DFT results

formula & system & method & smallest N-Mo-O angle [degrees] & largest N-Mo-O angle [degrees] & O-Mo-O angle [degrees] \\
\hline
gaseous MoO2(Me-amd)2⁺ & doublet, cation of: bis(N,N'-dimethylacetamidinato)dioxomolybdenum & ωB97X-D3(BJ) & 84 & 148 & 107 \\